Compound	Symmetry	Case	Method	Remark	Result
Ge4C	C2/m, No. 12	-	HSE	-	N(E) within ~0.2 eV of EF 0.032 states/eV per atom
HfZrTaSe6	R3, No. 146	two-dimensional structure, 2-layer stack	HSE06+D3(BJ)	-	N(E) within ~0.2 eV of EF 0.307 states/eV per atom
Y2NiZn	-	(110)-oriented film, thickness ≈ 10 Å	vdW-DF-cx	-	N(E) within ~0.2 eV of EF 0.755 states/eV per atom
SrMg2Rh2	P4/mbm, No. 127	(1 0 0) slab, 7.8-Å-thick slab	optB88-vdW	-	N(E) within ~0.2 eV of EF 0.669 states/eV per atom
PtSeTe	C2/m	(010) surface, 6.0 Å film	r²SCAN	-	N(E) within ~0.2 eV of EF 0.551 states/eV per atom
In5Sn2	C2/m	(001) surface, 7.4 Å film	HSE	doubtful	N(E) within ~0.2 eV of EF 0.454 states/eV per atom
Ru4Ni	Immm	-	v2-sregTM	-	N(E) within ~0.2 eV of EF 0.954 states/eV per atom
RhPtNiGa	F-43m	(110) surface, 4.2 Å film	N12	-	N(E) within ~0.2 eV of EF 1.346 states/eV per atom; spin polarisation of the electronic states near the Fermi level -45.28 %; max. atomic spin moment ms 0.572 Bohr magnetons
AgTeSe4	P2/c	(110) surface, 7.9 Å film	WC	-	N(E) within ~0.2 eV of EF 0.457 states/eV per atom
NbWSnS6	Cm	sheet, 2 layers	r2SCAN+D3(BJ)	-	N(E) within ~0.2 eV of EF 0.351 states/eV per atom
Sc3GeTe2	Fddd, No. 70	(0 0 1) slab, 6.0-Å-thick slab	HISS	-	N(E) within ~0.2 eV of EF 0.379 states/eV per atom
Sr2IrO3	Immm, No. 71	(1 0 0) slab, 5.5-Å-thick slab	GGA-PBEsol	-	N(E) within ~0.2 eV of EF 0.626 states/eV per atom